According to PBE, Cd_Ga in Pd₅GaAs (space group P4/mmm) (substitution level 1/4) has an electronic density of states near the Fermi level (within about 0.4 eV) of 0.211 states/eV per atom.
According to AM05, lanthanum monoselenide (space group Immm) has an electronic density of states near the Fermi level (within about 0.4 eV) of 0.549 states/eV per atom.